DFT results

Formula	Symmetry	Theory	Remark	ω_max(Γ) [1/cm]
CdZnS4	P21/c	SevenNet-l3i5 (machine-learned potential)	without LO-TO splitting	499
Fe3Pt2Ni3	P-4m2	EAM (force field)	without LO-TO splitting	281
MnTl2F4	I4/mmm	N12	without LO-TO splitting	370
ZnSn5Se3Te3	P3m1	PET-MAD-S 1.6 (machine-learned potential)	without LO-TO splitting	179